MnFePtNi5 [Imma, No. 74]
functional: PET-OMat-S (machine-learned potential)
formation energy: -0.16 eV/atom

zinc-blende niobium mononitride
functional: LDA
density of states within about 0.2 eV of the Fermi level: 0.655 states/eV per atom
mean Fermi velocity: 3.901 10⁵ m/s

cubic zirconium oxide
functional: r²SCAN
elastic constant C44: 69.97 GPa
Poisson's ratio (Hill average): 0.307
longitudinal speed of sound in a polycrystal: 8.125 km/s
transverse speed of sound in a polycrystal: 4.290 km/s
elastic Debye temperature: 642.0 K
measured: C44 60 GPa (cubic, single crystal, Y2O3-stabilised, 4-20 wt% Y2O3), Poisson's ratio 0.32 (cubic, ceramic, cubic form); ZrO2 (phase not stated): longitudinal speed of sound 7020 m/s (ceramic, sample density 5.70 g/cm3), transverse speed of sound 3660 m/s (ceramic, sample density 5.70 g/cm3)

TmMg [Pm-3m, No. 221]
functional: PW91
remark: doubtful: the average over energy may be far from the value at the Fermi level itself, and can even change the other way
density of states within about 0.2 eV of the Fermi level: 4.109 states/eV per atom
mean Fermi velocity: 0.947 10⁵ m/s
spin polarisation near the Fermi level: -79.86 %

Pt3Ni4 [C2/m, No. 12], magnetic ordering: ferromagnetic
functional: PBEsol
volume: 12.6 Å³/atom

Hf2Au3Al3 [Amm2, No. 38]
functional: PBEsol
volume: 17.3 Å³/atom

GeSiCS, sheet
functional: r²SCAN
remark: doubtful
ionization potential: 3.78 eV

WZrS3Se [P3m1, No. 156]
functional: GFN1-xTB (tight binding)
remark: doubtful: it relaxed to a cell whose proportions differ from the given one's by over 8%
volume: 19.6 Å³/atom

Li2SbNbO6 [R-3, No. 148]
functional: PBE+U
hole mass (harmonic mean over directions): 2.148 m_e

FeMnLiNi [Pmmm, No. 47]
functional: PBE
volume: 12.2 Å³/atom

Pb2HfTiO6 [Amm2]
functional: PBE
remark: doubtful
hole mass (harmonic mean over directions): 0.593 m_e

Al2BiSe4 [P4/nnc, No. 126]
functional: SevenNet-l3i5 (machine-learned potential)
volume: 28.7 Å³/atom

ordered Cd0.75Zn0.25Se [P-43m, No. 215]
functional: HSEsol
calculated smallest direct gap: 1.610 eV

ordered AlAs0.5Sb0.5 [P3m1, No. 156]
functional: r2SCAN+D4
electron effective mass: 0.14 m_e

SnBi2Te4 [I-4m2, No. 119]
functional: PBEsol
volume: 34.0 Å³/atom

Fe3NiB2 [Fmm2, No. 42]
functional: AM05
density of states within about 0.2 eV of the Fermi level: 0.859 states/eV per atom
spin polarisation near the Fermi level: -18.92 %
largest spin moment on one atom: 1.815 μB

ordered MoSe0.5Te1.5, two-dimensional (2D) nanosheet, uniaxial strain ε_xx = +1%, x ∥ shortest lattice vector
functional: HSE06
calculated band gap: 1.61 eV

MgSn2O5 [Cmcm, No. 63]
functional: r²SCAN
volume: 13.0 Å³/atom

Cd2ZnS3 [P3m1]
functional: PBEsol
shear modulus (Hill average): 20.71 GPa
Young's modulus (Hill average): 56.18 GPa
elastic constant C11: 95.35 GPa
elastic constant C12: 48.60 GPa
elastic constant C13: 46.33 GPa

SrPbAl4Te8 [P422, No. 89]
functional: PET-MAD-S 1.6 (machine-learned potential)
remark: without LO-TO splitting
highest zone-center phonon: 362 cm-1

NaGa2 [I4/mmm, No. 139]
functional: PW91
volume: 21.2 Å³/atom

LuRu3B2 [P6/mmm], +3% biaxial strain in the (0001) plane, other dimensions held
functional: rSCAN
density of states within about 0.2 eV of the Fermi level: 0.664 states/eV per atom

NiAg [R-3m, No. 166]
functional: revPBE
remark: doubtful
density of states within about 0.2 eV of the Fermi level: 1.009 states/eV per atom

PbCdSeTe [R3m], +1.6% uniaxial strain along [0001]
functional: PBEsol0
calculated band gap: 1.07 eV